| Formula | Case | Method | Remark | Quadrupole coupling C_Q of ¹⁷O [MHz] |
|---|---|---|---|---|
| low-density amorphous InGaZnO4 (5.24 g/cm³) | O atom (bonded to 2 Ga and 1 Zn; 2.71 Å from the defect) at an O vacancy holding two H (charge 0; as two H on metals; the missing O was bonded to 2 Ga and 1 Zn; nearest metals Ga at 1.7 Å, Ga at 1.9 Å, Zn at 3.4 Å, In at 3.9 Å and Ga at 4.1 Å) | LAK on r²SCAN geometries | such values missed their lab check; a learned potential made the glass | 4.63 |